Calculated properties

Task: estimate the r²SCAN-L result for HfNb2IrO8 (#65).
Answer: DOS near E_F (about ±0.4 eV) 0.143 states/eV per atom